Calculated properties

Task: estimate the GGA-PBEsol result for HfTiSi (space group P4/nmm, tetragonal).
Answer: density of states within about 0.2 eV of the Fermi level 0.797 states/eV per atom, shear modulus (Hill average) 69.53 GPa, Young's modulus (Hill average) 180.3 GPa, elastic constant C11 186.0 GPa, elastic constant C12 141.8 GPa and elastic constant C13 93.00 GPa

Q: What does PBEsol+U+SOC give for GdOs2Si2 (space group I4/mmm)?
A: The density of states within about 0.4 eV of the Fermi level is 0.570 states/eV per atom, the largest spin moment on one atom is 6.868 μB and the largest orbital moment on one atom, in size is 0.004 μB.

Q: What does r²SCAN give for Ga substituting for Sn in SrCaPd4Sn2 (space group P-6m2) (1 in 8)?
A: The substitution energy is 0.1 eV.

Task: estimate the GGA-PBEsol result for the Ca3In3Sn2 (001) surface (space group Cmcm, orthorhombic) (t_film = 16.3 Å).
Answer: work function 3.9 eV